Formula	Theory	Remark	Result
La13.1Nb11.1Ti9.4O66.3 glass	r2SCAN+rVV10	a learned potential made the glass	material density 5.245 g/cm^3; Young's modulus E 88.8 GPa; avg. CN of cations 6.38; average nearest-neighbor bond length 2.209 Å; energy of formation from the elements -3.38 eV per atom
amorphous Sn49In29Al22 oxide	r2SCAN+rVV10	a learned potential made the glass	material density 6.100 g/cm^3; Young's modulus E 127 GPa; avg. CN of cations 5.55; average nearest-neighbor bond length 2.048 Å; energy of formation from the elements -2.05 eV per atom
Zr16Ta14.8O69.1 glass	r2SCAN+rVV10	a learned potential made the glass	material density 6.786 g/cm^3; Young's modulus E 112 GPa; avg. CN of cations 6.10; average nearest-neighbor bond length 2.059 Å; energy of formation from the elements -3.33 eV per atom
GeAsSe glass (atomic ratio Ge:As:Se = 26:24:50)	a learned potential	-	mass density ρm 4.347 g/cm^3; atomic number density 34.28 atoms/nm³; mean coordination number 2.767
amorphous La64Al24Hf6Sc6 oxide	r2SCAN+rVV10	a learned potential made the glass	material density 5.776 g/cm^3; Young's modulus E 85.9 GPa; avg. CN of cations 6.01; average nearest-neighbor bond length 2.323 Å; energy of formation from the elements -3.61 eV per atom
amorphous Hf61La31Zr8 oxide	r2SCAN+rVV10	a learned potential made the glass	material density 8.021 g/cm^3; Young's modulus E 119 GPa; avg. CN of cations 6.52; average nearest-neighbor bond length 2.235 Å; energy of formation from the elements -3.75 eV per atom
amorphous Co78B22	r2SCAN	a learned potential made the glass	material density 8.320 g/cm^3; mean coordination number 12.2; average nearest-neighbor bond length 2.393 Å; energy of formation from the elements 0.0293 eV per atom
Al–Mg–O–N glass (24 at.% Al, 21.3 at.% Mg, 49.8 at.% O and 4.9 at.% N)	r2SCAN+rVV10	a learned potential made the glass	material density 2.962 g/cm^3; Young's modulus E 132 GPa; avg. CN of cations 4.42; average nearest-neighbor bond length 1.913 Å; energy of formation from the elements -2.89 eV per atom
amorphous Zr93La7 oxynitride with 40% N	r2SCAN+rVV10	a learned potential made the glass	material density 5.575 g/cm^3; Young's modulus E 132 GPa; avg. CN of cations 6.00; average nearest-neighbor bond length 2.180 Å; energy of formation from the elements -2.81 eV per atom
Hf–Al–O–N glass (28.6 at.% Hf, 10.6 at.% Al, 36.5 at.% O and 24.3 at.% N)	r2SCAN+rVV10	a learned potential made the glass	material density 8.517 g/cm^3; Young's modulus E 165 GPa; avg. CN of cations 5.55; average nearest-neighbor bond length 2.072 Å; energy of formation from the elements -2.75 eV per atom
In17.8Zn12.4Sn5.8Ga5.4O58.7 glass	r2SCAN+rVV10	a learned potential made the glass	material density 6.238 g/cm^3; Young's modulus E 107 GPa; avg. CN of cations 5.05; average nearest-neighbor bond length 2.066 Å; energy of formation from the elements -1.74 eV per atom
Sn20.8In11.6Ge2.8O64.7 glass	r2SCAN+rVV10	a learned potential made the glass	material density 6.529 g/cm^3; Young's modulus E 112 GPa; avg. CN of cations 5.73; average nearest-neighbor bond length 2.082 Å; energy of formation from the elements -1.76 eV per atom
Al29.5Hf5.6Sr4.8O60.2 glass	r2SCAN+rVV10	a learned potential made the glass	material density 4.301 g/cm^3; Young's modulus E 122 GPa; avg. CN of cations 4.96; average nearest-neighbor bond length 1.980 Å; energy of formation from the elements -3.31 eV per atom
Ge17.3Ti10Hf6O66.7 glass	r2SCAN+rVV10	a learned potential made the glass	material density 4.808 g/cm^3; Young's modulus E 80.1 GPa; avg. CN of cations 4.85; average nearest-neighbor bond length 1.888 Å; energy of formation from the elements -2.55 eV per atom
Si–Ta–Sc–O–N glass (23.5 at.% Si, 6.1 at.% Ta, 4.4 at.% Sc, 60 at.% O and 5.9 at.% N)	a learned potential	-	mass density ρm 3.421 g/cm^3; atomic number density 68.44 atoms/nm³; cation coordination number (average) 4.374
Ge2SeS glass	r2SCAN+rVV10	a learned potential made the glass	material density 4.226 g/cm^3; Young's modulus E 33.3 GPa; mean coordination number 2.99; average nearest-neighbor bond length 2.413 Å; energy of formation from the elements -0.144 eV per atom
amorphous Y54Hf34Ti12 oxide	r2SCAN+rVV10	a learned potential made the glass	material density 6.526 g/cm^3; Young's modulus E 128 GPa; avg. CN of cations 6.30; average nearest-neighbor bond length 2.198 Å; energy of formation from the elements -3.77 eV per atom
amorphous Ge22Te78	a learned potential	-	mass density ρm 5.371 g/cm^3; atomic number density 28.00 atoms/nm³; mean coordination number 2.621
amorphous Si90Ba10 oxide	r2SCAN+rVV10	a learned potential made the glass	material density 2.676 g/cm^3; Young's modulus E 59.5 GPa; avg. CN of cations 4.28; average nearest-neighbor bond length 1.813 Å; energy of formation from the elements -3.01 eV per atom
Sn16.7In14.8Zn6.5O62 glass	r2SCAN+rVV10	a learned potential made the glass	material density 6.556 g/cm^3; Young's modulus E 101 GPa; avg. CN of cations 5.52; average nearest-neighbor bond length 2.090 Å; energy of formation from the elements -1.73 eV per atom
Al22.6Si14.5O62.9 glass	r2SCAN+rVV10	a learned potential made the glass	material density 2.747 g/cm^3; Young's modulus E 109 GPa; avg. CN of cations 4.27; average nearest-neighbor bond length 1.737 Å; energy of formation from the elements -3.07 eV per atom
Al–Si–Ti–O–N glass (22.6 at.% Al, 15.3 at.% Si, 2.4 at.% Ti, 40.6 at.% O and 19.1 at.% N)	a learned potential	-	mass density ρm 2.891 g/cm^3; atomic number density 84.06 atoms/nm³; cation coordination number (average) 4.235
SiSe glass (atomic ratio Si:Se = 41:59)	r2SCAN+rVV10	a learned potential made the glass	material density 3.253 g/cm^3; Young's modulus E 19.1 GPa; mean coordination number 2.82; average nearest-neighbor bond length 2.305 Å; energy of formation from the elements -0.329 eV per atom
GeTeSe glass (atomic ratio Ge:Te:Se = 35:17:48)	r2SCAN+rVV10	a learned potential made the glass	material density 4.596 g/cm^3; Young's modulus E 19.9 GPa; mean coordination number 2.71; average nearest-neighbor bond length 2.456 Å; energy of formation from the elements -0.131 eV per atom